| formula | symmetry | case | method | remark | surface formation energy [J m⁻²] | lab value |
|---|---|---|---|---|---|---|
| In3Ga2As5 | I-4m2 | (100) surface, 4.3 Å film | CHGNet 0.3.0 (machine-learned potential) | - | 0.2 | - |
| monoclinic YScO₃ (010) | P2₁/m | 7.5 Å film | DFT-PBEsol | - | 1.2 | - |
| monoclinic In₃AlP₄ (010) | Cm | 6.2 Å film | DFT-PBE | - | 0.7 | - |
| rhombohedral CoMnN₂ (11-20) | R3m | 6.0 Å film | DFT-PBEsol | doubtful | 1.6 | - |
| orthorhombic Fe₂PtPd (110) | Pmmm | 8.7 Å film | DFT-PBEsol | - | 2.1 | - |
| tetragonal SrC₂ (110) | - | 8.7 Å film | r2SCAN+D3(BJ) | - | 0.5 | - |
| InGaAs2 | P3m1 | (11-20) surface, 4.2 Å film | PET-OMat-S (machine-learned potential) | - | 0.4 | - |
| sinoite (Si₂N₂O) | - | (110) surface, 18.8 Å film | PET-OMAD-S (machine-learned potential) | - | 1.9 | - |
| C49 ZrSi₂ (110) | - | 14.3 Å film | PET-OMat-S (machine-learned potential) | - | 1.7 | - |
| trigonal HgCd₂S₂Se (11-20) | P3m1 | 4.2 Å film | MACE-MPA-0 (machine-learned potential) | - | 0.2 | - |
| monoclinic Nb₂AsP (010) | Pc | 14.3 Å film | PET-MAD-S 1.6 (machine-learned potential) | - | 1.9 | - |
| trigonal TiSiC₂ (11-20) | P3m1 | 9.7 Å film | DFT (LDA) | doubtful: it includes the strain energy of another functional's geometry | 2.2 | - |
| trigonal VSi₃C₄ (11-20) | P3m1 | 4.7 Å film | MACE-MPA-0 (machine-learned potential) | - | 2.2 | - |
| In6As5Sb | Cm | (010) surface, 19.6 Å film | PET-OMAD-S (machine-learned potential) | - | 0.5 | - |
| MgCdZn2S4 | Cm | (010) surface, 9.8 Å film | PET-OMat-S (machine-learned potential) | - | 0.4 | - |
| Ga2AlAs3 | Cmc21 | (110) surface, 11.8 Å film | DFT-r2SCAN | - | 0.7 | - |
| monoclinic GaAlO₃ (100) | C2/m | 17.3 Å film | DFT-PBE | doubtful: it includes the strain energy of another functional's geometry | 0.5 | - |
| YSc4N5 | C2/m | (100) surface, 14.1 Å film | DFT-PBE | - | 2.8 | - |
| tetragonal TaNiAl₂ (100) | I-4m2 | 3.7 Å film | WC | doubtful: it includes the strain energy of another functional's geometry | 1.9 | - |
| tetragonal Sr₂TiSnO₆ (100) | I4/m | 11.1 Å film | MACE-MPA-0 (machine-learned potential) | - | 1.0 | - |
| CsCl-type LiAg (110) | - | 6.7 Å film | DFT (LDA) | doubtful: it includes the strain energy of another functional's geometry | 0.8 | - |
| cubic CdSe (110) | Fm-3m | 16.0 Å film | DFT-PBEsol | - | 0.6 | - |
| rock-salt HfC | Fm-3m | (001) surface, 13.8 Å film | SevenNet-l3i5 (machine-learned potential) | - | 1.9 | HfC (phase not stated): mean surface energy = 1.825 J/m² (1773 K, multiphase equilibrium) |
| NaCl-type LuS (110) | - | 9.4 Å film | DFT-PBEsol | - | 1.2 | - |
| rock-salt HfN (110) | - | 9.5 Å film | DFT-PBEsol | - | 3.0 | - |
| Ti3CN2 | P-3m1 | (10-10) surface, 10.5 Å film | DFT-r2SCAN | doubtful: it includes the strain energy of another functional's geometry | 3.2 | - |
| In2AlP2As | Cm | (010) surface, 8.2 Å film | PBE+D3 | doubtful: it includes the strain energy of another functional's geometry | 0.8 | - |
| trigonal HfTaNbC₃ (11-20) | P3m1 | 4.8 Å film | MACE-MPA-0 (machine-learned potential) | - | 3.0 | - |
| trigonal HgCdSe₂ (11-20) | P3m1 | 6.6 Å film | PBE+D4 | doubtful: it includes the strain energy of another functional's geometry | 0.3 | - |
| fluorite-type TiH₂ (111) | - | 10.2 Å film | PW91 | doubtful: it includes the strain energy of another functional's geometry | 1.3 | - |
| Ni2In3 | P-3m1 | (0001) surface, 5.3 Å film | DFT-PBEsol | - | 1.2 | - |
| tetragonal In₂AlSb₃ (100) | I-4m2 | 4.6 Å film | PBEsol+D3(BJ) | - | 0.7 | - |